* galena (PbS), under biaxial strain of +2% in the (111) plane, other dimensions fixed: WC lowest optical phonon frequency at Γ (imaginary shown as negative) 53.60 cm^-1
* Nb4CN3 [P2/m]: MACE-MPA-0 (machine-learned potential) lowest optical phonon frequency at Γ (imaginary shown as negative) 144.9 cm^-1
* W₃TaN₄ [Amm2]: DFT (PBEsol) lowest optical phonon frequency at Γ (imaginary shown as negative) 110.1 cm^-1, electron-phonon coupling constant λ 1.171, mean free path of electrons at 300 K 2.666 nm
* SnMg₇ [Fm3̄m]: SOGGA lowest optical phonon frequency at Γ (imaginary shown as negative) 93.74 cm^-1
* CaLaAuCu [Amm2]: hybrid DFT (HSE06) lowest optical phonon frequency at Γ (imaginary shown as negative) 76.00 cm^-1
* Al₂MgPt₉ [P3̄m1], lattice parameters set to Pt₉Al₂Ga values: DFT (PBEsol) lowest optical phonon frequency at Γ (imaginary shown as negative) 44.44 cm^-1
* Cu₄Zr₆TiSc [I4mm], ε_biax = +2.4% in the (001) plane: DFT (PBEsol) lowest optical phonon frequency at Γ (imaginary shown as negative) 68.53 cm^-1
* SC16 GaAs, uniaxial ε_[001] = +3%, ε⊥ = 0: SevenNet-l3i5 (machine-learned potential) lowest optical phonon frequency at Γ (imaginary shown as negative) 57.63 cm^-1
* zinc-blende SiGe [F4̄3m], +2.4% shear deformation between [001] and [110]: DFT (PBEsol) lowest optical phonon frequency at Γ (imaginary shown as negative) 402.0 cm^-1, directionally averaged lattice thermal conductivity κL at 300 K 106.3 W m-1 K-1, Tr(κL)/3 at 300 K with zero isotopic mass variance 145.5 W m-1 K-1
* ZrRb₂Cl₆ [P3̄m1]: DFT (r2SCAN) lowest optical phonon frequency at Γ (imaginary shown as negative) 28.05 cm^-1, ε∞ (isotropic average) 2.895, long-wavelength index of refraction (isotropic average) 1.702, birefringence n∥ − n⊥ relative to the optic axis -0.022
* CuNiLaCa [Amm2]: PET-OMAD-S (machine-learned potential) (remark: doubtful: it relaxed to a cell whose proportions differ from the given one's by over 8%) lowest optical phonon frequency at Γ (imaginary shown as negative) 100.5 cm^-1
* Rb3BAs2 [C2/c]: DFT (r2SCAN) lowest optical phonon frequency at Γ (imaginary shown as negative) 43.27 cm^-1, ε∞ (isotropic average) 4.197, long-wavelength index of refraction (isotropic average) 2.049
* PtSnHfSe₆ [Cm], lattice parameters set to TiSnPtSe₆ values: r2SCAN+D3(BJ) lowest optical phonon frequency at Γ (imaginary shown as negative) 47.83 cm^-1
* Zn₃CdSe₄ [P4̄m2]: PET-MAD-S 1.6 (machine-learned potential) lowest optical phonon frequency at Γ (imaginary shown as negative) 44.86 cm^-1
* Cd2AsBr [I-42d]: HISS lowest optical phonon frequency at Γ (imaginary shown as negative) 30.78 cm^-1
* TlIrNbLi [F4̄3m]: PET-OMat-S (machine-learned potential) lowest optical phonon frequency at Γ (imaginary shown as negative) 142.0 cm^-1